Computed values

| Crystal | Case | Theory | Remark | Cumulative average reaction energy up to this coverage, starting from zero [eV] |
|---|---|---|---|---|
| initially unpassivated niobium (110) surface with bromine adsorbed to an areal density of 13.0 atoms/nm² | reaction Br(g) → Br(surface), 0.92 nm² cell | rev-vdW-DF2//r2SCAN+rVV10 | r2SCAN+rVV10 missed its lab check; a rebuilt layer, which a real surface needn't reach | -3.40 |